Computed values

1. Nb4Mn5Fe3 [Amm2]: PBE a 7.863 Å, unit-cell edge length b 4.807 Å, lattice parameter c 8.378 Å
2. monoclinic Sr2RuSnO6 [C2/m, no. 12], shear strain of +1.5% between the [010] and [001] directions: PBEsol DOS near EF (about ±0.2 eV) 0.489 states/eV per atom, spin polarization around the Fermi energy -99.28 %, largest local magnetic moment (spin contribution) 1.372 μB, E(ε) − E(0) 0.407 meV atom⁻¹, tangential stress 0.654 GPa